Computed values

According to the study of adsorption in HSE06+D4 (starting from r²SCAN's structures), a (010)-oriented Y₂Pt₃In₅ surface [Cmc2₁, no. 36] (remark: on one of two sides that nearly tie) has a CO adsorption energy (HSE06+D4) of -1.45 eV. According to the study of adsorption in HSE06+D4 (starting from r²SCAN+rVV10's structures), a (102)-oriented AgZn₂InTe₄ surface [I4̄2m, no. 121] has a CO adsorption energy (HSE06+D4) of -0.33 eV. According to the study of adsorption in HSE06+D4 (starting from r²SCAN's structures), a (010)-oriented Ga₅As₃Te₃ surface [Cm, no. 8] (slab: large) has a CO adsorption energy (HSE06+D4) of -0.35 eV. At the the study of adsorption in HSE06+D4 (starting from r²SCAN+rVV10's structures) level, the (10-1) surface of K3GdBr6 [C2] shows a CO adsorption energy (HSE06+D4) of -0.501 eV. At the the study of adsorption in HSE06+D4 (starting from r²SCAN's structures) level, a (110)-oriented chalcopyrite copper aluminum disulfide surface shows a CO adsorption energy (HSE06+D4) of -0.66 eV. According to the study of adsorption in HSE06+D4 (starting from r²SCAN's structures), a (210)-oriented ordered Mg₀.₇₅Zn₀.₂₅Se surface [P4̄3m, no. 215] has a CO adsorption energy (HSE06+D4) of -0.53 eV. At the the study of adsorption in HSE06+D4 (starting from r²SCAN's structures) level, a (100)-oriented ordered Ga₀.₇₅Al₀.₂₅Sb surface [P4̄3m, no. 215] shows a CO adsorption energy (HSE06+D4) of -0.25 eV. According to the study of adsorption in HSE06+D4 (starting from r²SCAN+rVV10's structures), a (130)-oriented Bi₃GaS₆ surface [Cmc2₁, no. 36] has a CO adsorption energy (HSE06+D4) of -0.31 eV. According to the study of adsorption in HSE06+D4 (starting from r²SCAN's structures), a (112̄1)-oriented DyRhBi surface [P6̄2m, no. 189] (remark: on one of two sides that nearly tie) has a CO adsorption energy (HSE06+D4) of -2.05 eV and a difference in adsorption energies (H minus CO) at the HSE06-D4 level of 1.33 eV. According to the study of adsorption in HSE06+D4 (starting from r²SCAN's structures), a (101̄0)-oriented ordered AgGa₀.₅Al₀.₅O₂ surface [P3̄m1, no. 164] has a CO adsorption energy (HSE06+D4) of -0.43 eV, a H₂O adsorption energy (HSE06+D4) of -0.88 eV and a CO adsorption energy minus H₂O adsorption energy using HSE06 with Grimme's D4 dispersion correction of 0.45 eV. According to the study of adsorption in HSE06+D4 (starting from r²SCAN's structures), a (100)-oriented BeCdSn₂P₄ surface [I4̄, no. 82] has a CO adsorption energy (HSE06+D4) of -0.52 eV. According to the study of adsorption in HSE06+D4 (starting from r²SCAN+rVV10's structures), a (101̄)-oriented AlSb₂Se₂Br₄ surface [P1̄, no. 2] has a CO adsorption energy (HSE06+D4) of -0.30 eV. According to the study of adsorption in HSE06+D4 (starting from r²SCAN's structures), the (10-14) surface of La2MgVO6 [R-3] has a CO adsorption energy (HSE06+D4) of -0.45 eV. At the the study of adsorption in HSE06+D4 (starting from r²SCAN's structures) level, the (2-1-11) surface of MoAlGe [P3212] shows a CO adsorption energy (HSE06+D4) of -2.33 eV. At the the study of adsorption in HSE06+D4 (starting from r²SCAN+rVV10's structures) level, a (110)-oriented indium vanadate-I surface shows a CO adsorption energy (HSE06+D4) of -0.39 eV.